Simulation summary

[DFT-HSE06] anatase TiO2 (I41/amd), Fe on Ti's site, charge +2, spin 2, about Cs symmetry, nucleus: Ti with 6 O at 1.89 to 2.03 Å, 3.02 Å from the atom with the most spin (remark: hardly checked against measurements for such a metal; a lower, rearranged state exists): smallest-magnitude principal value of the ⁴⁷Ti hyperfine tensor = -1.07 MHz, ⁴⁷Ti hyperfine matrix eigenvalue with the second-largest absolute value = -1.25 MHz, ⁴⁷Ti hyperfine matrix eigenvalue with the largest absolute value = -1.84 MHz, core-polarization contribution to the ⁴⁷Ti isotropic hyperfine coupling = 0.02 MHz